First-principles data

crystal, space group, functional, remark, formation enthalpy [eV atom⁻¹]
YSc₂N₃, C2/m, PBE, -, -1.80
ZnPtTi₂, P4/mmm, SCAN, doubtful: it includes the strain energy of another functional's geometry, -0.69